{"compound": "low-density amorphous InGaZnO₄ (4.75 g/cm³)", "system": "In atom (bonded to 5 O; 3.92 Å from the defect) at an O vacancy holding one H (charge -1; as H on metal; the missing O was bonded to 2 In and 1 Ga; nearest metals Ga at 1.9 Å, In at 2.0 Å, In at 3.1 Å, Zn at 3.1 Å and In at 3.8 Å)", "method": "r2SCAN", "remark": "not checked against measurements; a learned potential made the glass; it may ionize in a larger cell; metals trap two of the electrons, and in HSE06 such forms are almost never as stable as charge +1; without the cell's charged background, about 0.2 eV higher per unit of positive charge; with the core hole its sign may differ", "ΔEB(In 1s, initial state) with respect to the pristine-film In average [eV]": -0.01, "In 1s binding energy shift without final-state effects, relative to the same atom in the absence of the defect [eV]": -0.27}